Simulation summary

O/Re(0001) (ε = +3%) by the mean of r2SCAN and BEEF-vdW → O adsorption energy at 1/4 ML coverage -3.76 eV, incremental adsorption energy of O from 1/4 to 1/2 ML coverage -3.63 eV, adsorbate-induced work function change at 1/4 ML 0.095 eV, surface-normal vibrational wavenumber of O at 1/4 ML 518 cm⁻¹, layer inversion energy for the two outermost layers under adsorbed oxygen 0.00 eV/atom
second structural variant of the Σ5 (100) twist boundary in copper by PET-MAD (a learned potential) → GB energy 1.06 J/m2, GB excess volume 0.428 angstrom
S-doped Cu Σ11(332) grain boundary (substitution at the loose site) by PET-MAD (a learned potential) → energy of segregation per defect -0.116 eV, GB energy 0.707 J/m2, GB excess volume 0.772 angstrom
Ga-doped a-Ti$_{0.50}$Si$_{0.50}$/Si contact (sample 14, dopant on Si site 4 in plane 3, with 4 Si neighbors) by a tunnelling model on HSE06+SOC → log10 of the specific contact resistivity in Ω·cm² -8.88
oxygen adsorbed on Al(111) after dosing 300 L O$_{2}$ at 600 K by kinetic Monte Carlo on the mean of r2SCAN and BEEF-vdW (remark: a bulk oxide is more stable) → atomic oxygen coverage Θ 1 ML
a (11-23) grain boundary in Ru, second form, with S in hole 1 by PET-MAD (a learned potential) → energy of segregation per defect -2.25 eV, GB excess volume 0.570 angstrom
substitutional In on the Ge site coordinated by 1 Ti and 4 Ge (site 1) in an amorphous Ti$_{0.33}$(Si,Ge)0.67 contact layer on Si$_{0.5}$Ge$_{0.5}$ (sample 2) by r2SCAN (VASP, relaxed) → E$_{seg}$ relative to the bulk -1.18 eV, change in electron Schottky barrier height -0.0863 eV, dopant-induced volume change 4.35 Å^3
SiHF + H$_{3}$Ge–NH$_{2}$ insertion reaction by OrbMol (a learned potential, on PBE0 structures) → binding energy E$_{b}$ of the complex 96.42 kJ mol⁻¹, barrier to insertion -42.77 kJ mol⁻¹, ΔE$_{r}$ -260.10 kJ mol⁻¹
2-fold supercell of a Σ3(111) molybdenum boundary with one O atom inserted in cavity 1 and another in cavity 3 by PET-MAD (a learned potential) → energy of segregation per defect -1.95 eV, GB excess volume 0.592 angstrom
Σ = 5 (310) boundary in molybdenum containing carbon in interstitial void 1 by r2SCAN (our DFT code, on a learned potential's structure, mesh ang: 32) → energy of segregation per defect -2.44 eV
substitutional antimony impurity at the amorphous-Ni$_{0.50}$Si$_{0.50}$-on-Si contact (sample 4, atomic plane 1, Si site 1, first shell of 1 Ni and 3 Si) by a tunnelling model on HSE06+SOC → log10 of the specific contact resistivity in Ω·cm² -8.84
substitutional gallium impurity at the amorphous-Pt$_{0.50}$Si$_{0.50}$-on-Si contact (sample 2, atomic plane 1, Si site 1, first shell of 2 Pt and 2 Si) by PET-MAD (a learned potential, unrelaxed) → E$_{seg}$ relative to the bulk 0.161 eV
Al migrating via a 137° Si⁴⁺-O-Si⁴⁺ linkage (across linkage 27) in model B of the amorphous SiO$_{2}$ network by r2SCAN (CP2K, relaxed) → defect formation energy E$_{form}$, taking the atom in crystalline silicon as the reference 2.31 eV, ΔE of the hop 0.225 eV
(20$\bar{2}$1) ruthenium grain boundary decorated with O interstitials in voids 1 and 2 and a substitutional O atom on the compressed lattice site by PET-MAD (a learned potential) → energy of segregation per defect -1.60 eV, GB energy -2.38 J/m2, GB excess volume 0.999 angstrom
S-doped Mo Σ5(310) GB (loose-site substitution, 2× cell) by PET-MAD (a learned potential) → energy of segregation per defect -1.55 eV, GB excess volume 0.619 angstrom
O-covered Ru(0001) by HSE06 (VASP) → O adsorption energy at 1/4 ML coverage -2.85 eV, incremental adsorption energy of O from 1/4 to 1/2 ML coverage -2.13 eV, differential adsorption energy of oxygen on going from 1/2 to 1 monolayer -1.74 eV, adsorbate-induced work function change at 1/4 ML 0.44 eV
Ga hopping along O-Si⁴⁺-O at a Si(001)/SiO2 interface, model B (around 4: Si-O-Si 125° and 131°) by PET-MAD (a learned potential) → defect formation energy E$_{form}$, taking the atom in crystalline silicon as the reference 2.31 eV, ΔE of the hop 1.07 eV
oxygen on Ag(111), after 100 L of O2 at 300 K by kinetic Monte Carlo on PET-MAD (a learned potential) → atomic oxygen coverage Θ 0.22 ML
carbon diffusion via O-Si⁴⁺-O around site 62 (Si-O-Si bond angles of 127° and 123°) in amorphous SiO$_{2}$ in the presence of an O vacancy by PET-MAD (a learned potential) → ΔE of the hop 0.468 eV, migration energy barrier 1.40 eV
Cu Σ3(111) GB + V_Cu (loose site) + O_Cu (tight site) in a 3× cell by PET-MAD (a learned potential) → energy of segregation per defect -0.143 eV, GB energy 0.891 J/m2, GB excess volume 1.44 angstrom
oxygen on Pd(111), after 30 L of O2 at 200 K by kinetic Monte Carlo on r2SCAN (our DFT code) → atomic oxygen coverage Θ 0.20 ML
second variant of the Σ17(530) grain boundary in molybdenum with boron occupying interstice 1 by PET-MAD (a learned potential) → energy of segregation per defect -3.17 eV, GB energy 0.202 J/m2, GB excess volume 0.341 angstrom
Ru (10$\bar{1}$1) grain boundary with C at interstitial site 2 by LDA (SIESTA, on a learned potential's structure, single-ζ) → specific resistance γ$_{R}$ 0.6458 fΩ m²
BF + H$_{3}$Si–GeH$_{3}$ insertion reaction by CCSD(T) (Psi4, jul-cc-pV(D+d)Z) → barrier to insertion 122.27 kJ mol⁻¹, ΔE$_{r}$ -135.31 kJ mol⁻¹, E$_{T}$ − E$_{S}$ of the attacking species 336.80 kJ mol⁻¹
Σ17(530) Cu GB with C_i (site 2) + C_i (site 3) by PET-MAD (a learned potential) → energy of segregation per defect -0.519 eV, GB energy 0.46 J/m2, GB excess volume 0.456 angstrom
oxygen on a monolayer of Re on Ru on Re(0001) at -1.3% strain by PET-MAD (a learned potential) → O adsorption energy at 1/4 ML coverage -4.32 eV, incremental adsorption energy of O from 1/4 to 1/2 ML coverage -4.37 eV, differential adsorption energy of oxygen on going from 1/2 to 1 monolayer -3.78 eV, surface-normal vibrational wavenumber of O at 1/4 ML 526 cm⁻¹
interstitial phosphorus occupying a film void with no near neighbours (site 1) in model 3 of the amorphous Ti$_{0.33}$(Si,Ge)0.67-on-Si$_{0.5}$Ge$_{0.5}$ contact by PET-MAD (a learned potential, unrelaxed) → E$_{seg}$ relative to the bulk 1.84 eV
a Σ13(510) grain boundary in W, second form, with S in hole 1 by PET-MAD (a learned potential) → energy of segregation per defect -3.72 eV, GB excess volume 0.413 angstrom
Σ = 5 (310) boundary in tungsten containing phosphorus in interstitial void 1 by PET-MAD (a learned potential) → energy of segregation per defect -3.14 eV, GB excess volume 0.751 angstrom
substitutional indium impurity at the amorphous-Ti$_{0.50}$Si$_{0.50}$-on-Si contact (sample 11, atomic plane 1, Si site 1, first shell of 3 Ti and 3 Si) by a tunnelling model on HSE06+SOC → log10 of the specific contact resistivity in Ω·cm² -8.54
sample 17 of Si$_{0.5}$Ge$_{0.5}$ contacted by amorphous Ti$_{0.50}$(Si,Ge)0.50 with the Si atom at site 1 of plane 4 (adjacent to 2 Ge and 2 Si) replaced by Ga by HSE06+SOC → E$_{seg}$ relative to the bulk -0.48 eV, change in electron Schottky barrier height 0.868 eV
B hop via Si2+–O–Si4+ (Si(001)/SiO$_{2}$ interface, model B, crossing 29, θ(Si–O–Si) = 160°) by HSE06 → defect formation energy E$_{form}$, taking the atom in crystalline silicon as the reference 3.49 eV, ΔE of the hop -0.0149 eV, migration energy barrier 0 eV